Calculated properties

1. Ga on Si's site near the interface of Si3N4 on the polar faces of GaN, 4.0 Å into the amorphous Si3N4 from interface 1, the Ga face, (0001), of GaN against Si3N4, at a site bonded to 4 N: HSE06 (remark: one site in one model; a metastable level; its rebonding leaves an atom further out short of a bond; involves a charge at which the stack's own anions bond to each other; this method missed its lab check) transition level above valence band of GaN (+1/0) 1.23 eV, transition level below conduction band of GaN (+1/0) 1.98 eV, transition level above valence band of amorphous Si3N4 (+1/0) 0.82 eV, transition level below conduction band of amorphous Si3N4 (+1/0) 3.63 eV
2. a Ga vacancy with added H near the interface of SiO2 on the polar faces of GaN, 3.3 Å into the GaN from interface 1, the Ga face, (0001), of GaN against SiO2: TASK (remark: one site in one model; a metastable level in HSE06; the defect moves or rebonds away from this site; the same calculation in HSE06 missed its lab check) transition level above valence band of GaN (+3/+2) 0.26 eV